formula & system & theory & effective coordination number of Er & mean bond length of Er [Å] & effective coordination number of Zr & mean bond length of Zr [Å] & effective coordination number of O & mean bond length of O [Å] \\
\hline
vacancy-compensated Er-doped ZrO2 (monoclinic, P21/c) with 6.25% Er on cation sites and 1.56% vacancies on O sites & lattice-matched to the polar phase's (001) plane under +2% biaxial strain, own minimum-energy orientation, cation disorder from a single Zr30Er2O63 SQS & r²SCAN+rVV10 & 6.8 & 2.263 & 6.6 & 2.137 & 3.4 & 2.144 \\